Compound & Symmetry & Case & Theory & Remark & Result \\
\hline
PtTa2S2Se4 & - & P-for-Se substitution (3-fold site) in a sheet, 25% P doping & hybrid DFT (HSE06) & - & electronic density of states near the Fermi level (within about 0.4 eV) 0.191 states/eV per atom \\
Hf2Ta2SSe7 & P3m1 & neutral Hf vacancy (site 1 of 2), 36-atom cell & r2SCAN+D3(BJ) & - & electronic density of states near the Fermi level (within about 0.4 eV) 0.437 states/eV per atom \\
Cu8In3Sn & Cm & neutral Cu vacancy (site 4 of 4), 36-atom cell & DFT (PBEsol) & - & electronic density of states near the Fermi level (within about 0.4 eV) 0.260 states/eV per atom \\
KPtF6 (potassium hexafluoroplatinate(V)) & R-3m & Sr-for-K substitution, 12.5% Sr doping & HSEsol & doubtful: the cells may be in different spin or electronic states, so their differences needn't come from the stated change & electronic density of states near the Fermi level (within about 0.4 eV) 0.443 states/eV per atom \\
Y3NiCu2Al3 intermetallic & P31m & - & DFT (r2SCAN) & - & electronic density of states near the Fermi level (within about 0.4 eV) 0.683 states/eV per atom \\
HfCrAl4 & Pmma & Sc substituting for Hf, 25% Sc & BLYP & - & electronic density of states near the Fermi level (within about 0.4 eV) 0.585 states/eV per atom; spin polarisation in the vicinity of the Fermi level -6.74 %; net magnetic moment of the simulation cell (spin only) 4.444 Bohr magnetons; largest local spin magnetic moment μ_spin 1.310 Bohr magnetons \\
HfGe2 (hafnium digermanide) & C2/c & Ta-for-Hf substitution, 1 in every 10 substituted & hybrid DFT (HSE06) & - & electronic density of states near the Fermi level (within about 0.4 eV) 0.283 states/eV per atom \\
Hf3Zr2C4N & R-3m & - & DFT (r2SCAN) & - & electronic density of states near the Fermi level (within about 0.4 eV) 0.151 states/eV per atom \\
manganese zinc carbide (Mn3ZnC2) & P6_3/mmc & Cr-for-Mn substitution (3-fold site), 1 in every 24 substituted & r2SCAN+rVV10 & - & electronic density of states near the Fermi level (within about 0.4 eV) 0.409 states/eV per atom; spin polarisation in the vicinity of the Fermi level -24.69 %; net magnetic moment of the simulation cell (spin only) 57.56 Bohr magnetons; largest local spin magnetic moment μ_spin 2.748 Bohr magnetons \\
Ba3Pd2Ag7 intermetallic & C2/m & neutral Pd-on-Ag antisite (6-fold site), 36-atom simulation cell & hybrid DFT (HSE06) & - & electronic density of states near the Fermi level (within about 0.4 eV) 0.385 states/eV per atom \\
CaCuBN & P4/nmm & Pb-for-Ca substitution, 1 in every 8 substituted & MVS & - & electronic density of states near the Fermi level (within about 0.4 eV) 0.251 states/eV per atom \\
Ca2Au3Zn6 intermetallic & P31m & - & DFT (PBEsol) & - & electronic density of states near the Fermi level (within about 0.4 eV) 0.402 states/eV per atom \\
calcium silver gallium sulfide (CaAg2GaS4) & I-42m & - & DFT (r2SCAN) & - & electronic density of states near the Fermi level (within about 0.4 eV) 0.232 states/eV per atom \\
PtIn2 & Fm-3m & - & MS0 & - & electronic density of states near the Fermi level (within about 0.4 eV) 0.368 states/eV per atom \\
VSnS3Te & P3m1 & - & r2SCAN+D3(BJ) & - & electronic density of states near the Fermi level (within about 0.4 eV) 0.332 states/eV per atom; spin polarisation in the vicinity of the Fermi level 73.93 %; largest local spin magnetic moment μ_spin 1.433 Bohr magnetons \\
TiTaRuCo intermetallic & Pmmm & W-for-Ta substitution, 1 in every 8 substituted & WC & - & electronic density of states near the Fermi level (within about 0.4 eV) 0.853 states/eV per atom; spin polarisation in the vicinity of the Fermi level 10.61 %; net magnetic moment of the simulation cell (spin only) 13.11 Bohr magnetons; largest local spin magnetic moment μ_spin 1.313 Bohr magnetons \\
Ga5AlN5P & Cm & - & DFT (PBEsol) & - & electronic density of states near the Fermi level (within about 0.4 eV) 0.028 states/eV per atom; Voigt–Reuss–Hill shear modulus 89.95 GPa; modulus of elasticity (Hill average) 227.3 GPa; Hill-averaged Poisson ratio 0.263; HV (empirical estimate) 13.58 GPa \\
Nb2VFe intermetallic & P4/mmm & - & OFR2 & - & electronic density of states near the Fermi level (within about 0.4 eV) 0.908 states/eV per atom \\
ε-Fe5Al8 & - & - & DFT (LDA) & - & electronic density of states near the Fermi level (within about 0.4 eV) 0.614 states/eV per atom; spin polarisation in the vicinity of the Fermi level -49.52 %; largest local spin magnetic moment μ_spin 1.672 Bohr magnetons \\
SrNiCu2 & R3m & neutral Ni vacancy, 32-atom cell & DFT (PBEsol) & - & electronic density of states near the Fermi level (within about 0.4 eV) 0.507 states/eV per atom \\
Pd9PtAl4 intermetallic & P1 & small pair separation & DFT (PBEsol) & - & electronic density of states near the Fermi level (within about 0.4 eV) 0.376 states/eV per atom \\
MAX-phase Ta2GaC & - & - & HSE12 & - & electronic density of states near the Fermi level (within about 0.4 eV) 0.256 states/eV per atom \\
Ca3NTe & Pm-3m & neutral Te vacancy, 40-atom cell & r2SCAN-L & - & electronic density of states near the Fermi level (within about 0.4 eV) 0.407 states/eV per atom \\
Zr3N2S & P6_3/mmc & - & DFT (LDA) & - & electronic density of states near the Fermi level (within about 0.4 eV) 0.304 states/eV per atom \\